Computed values

YRh3C (Pm-3m) was studied in r²SCAN, where its energy of formation equals -0.5 eV/atom.
CaTi2SnO6 (Amm2) was studied in G0W0@r²SCAN, where its calculated excess of the least direct gap over the band gap by G0W0, before the exciton equals 0.00 eV.
cubic BaO3Zr was studied in r²SCAN+rVV10, where its net moment equals 0.0 μB/atom.
Within r²SCAN+rVV10, CdAsP (Pna21) is found to have a net moment of 0.0 μB/atom.